DFT results

1. Ir₂Si in Pnma, No. 62, Li replacing Si (LiSi), 1 in 8: DFT-r2SCAN substitutional energy 1.20 eV
2. Hf₂NbSb in P4/mmm, No. 123, Ta replacing Nb (TaNb), 1 in 8: AM05 (remark: doubtful: it includes the strain energy of another functional's geometry) substitutional energy 0.19 eV
3. Ag2AlTeSe4 in P1, Si substituting for Al, 1 in 4: DFT (LDA) (remark: doubtful: it includes the strain energy of another functional's geometry) substitutional energy 0.82 eV
4. wolframite-type MgMoO4 in P2/c, Bi substituting for Mo, 1 in 4: DFT (LDA) (remark: doubtful: it includes the strain energy of another functional's geometry) substitutional energy 7.14 eV
5. niobium(IV) sulfide in P6̄m2, No. 187, P replacing S (PS) (site 3 of 4), 1 in 24: HSE06+D3(BJ) (remark: doubtful: the cell isn't fully relaxed) substitutional energy 1.92 eV
6. Fe₄Al₃B₂ in P4/mmm, No. 123, Zn replacing Al (ZnAl) (next to 2 Al, 4 B and 8 Fe), 1 in 12: PET-OMat-S (machine-learned potential) substitutional energy 1.53 eV
7. BaRu₂AsP in I4mm, No. 107, Ge replacing As (GeAs), 1 in 5: DFT-r2SCAN substitutional energy 0.74 eV
8. ScZr₂Rh₄Zn in R3̄m, No. 166, Li replacing Zn (LiZn), 1 in 4: PET-MAD-S 1.6 (machine-learned potential) substitutional energy 0.28 eV
9. TiV₇ in R3̄m, No. 166, Ta replacing Ti (Ta_{Ti}), 1 in 4: DFT-PBEsol substitutional energy -0.06 eV
10. PtAgBi₂O₆ in R3, No. 146, N replacing O (NO) (4-fold site), 1 in 18: DFT-HSE06 (remark: doubtful: it includes the strain energy of another functional's geometry) substitutional energy 3.12 eV
11. ZrSnS₂Se₂ in P3̄m1, No. 164, Hf replacing Sn (HfSn), 1 in 4: vdW-DF-cx (remark: doubtful: it includes the strain energy of another functional's geometry) substitutional energy -3.14 eV
12. Ti2In5 in P4/mbm, Hf substituting for Ti, 1 in 8: PET-MAD-S 1.6 (machine-learned potential) substitutional energy 0.01 eV
13. Sr₂TiPbO₆ in P2₁/c, No. 14, N replacing O (NO) (site 2 of 3), 1 in 24: DFT-PBEsol substitutional energy 5.06 eV
14. ZrCoSi in P2₁/m, No. 11, Al replacing Si (AlSi) (next to 3 Co and 6 Zr), 1 in 12: DFT-HSE06 (remark: doubtful: it includes the strain energy of another functional's geometry) substitutional energy 1.45 eV
15. C15 NbCr2 in Fd-3m, Zr substituting for Cr, 1 in 16: PET-OMat-S (machine-learned potential) substitutional energy 1.28 eV
16. cubic cadmium(II) selenide in F4̄3m, No. 216, Ru replacing Cd (RuCd), 1 in 16: SevenNet-l3i5 (machine-learned potential) substitutional energy 2.49 eV
17. CdZn₂S₃ in P6₃mc, No. 186, Au replacing Zn (AuZn) (site 2 of 2), 1 in 16: PET-OMat-S (machine-learned potential) substitutional energy 2.26 eV
18. MoPd₆Al in P4/mmm, No. 123, Sn replacing Al (SnAl), 1 in 4: PET-OMat-S (machine-learned potential) substitutional energy 0.78 eV
19. Sc₃NbO in R3̄m, No. 166, Ta replacing Nb (TaNb), 1 in 7: DFT-PBEsol substitutional energy 0.24 eV
20. zinc-blende GaAs in F-43m, Br substituting for As, 1 in 27: PET-OMat-S (machine-learned potential) substitutional energy 0.59 eV
21. Cd₄HgS₃Te₂ in Cm, No. 8, P replacing Te (PTe) (site 1 of 2), 1 in 6: OFR2 (remark: doubtful: it includes the strain energy of another functional's geometry) substitutional energy 1.20 eV
22. indium monoantimonide in P3m1, No. 156, S replacing Sb (SSb), 1 in 18: DFT (LDA) (remark: doubtful: it includes the strain energy of another functional's geometry) substitutional energy -0.44 eV
23. dicobalt boride in I4/mcm, No. 140, F replacing B (FB), 1 in 8: DFT-PBEsol substitutional energy 2.68 eV
24. GeSi₆C in Amm2, No. 38, Bi replacing Ge (BiGe), 1 in 4: r2SCAN+SOC substitutional energy 1.95 eV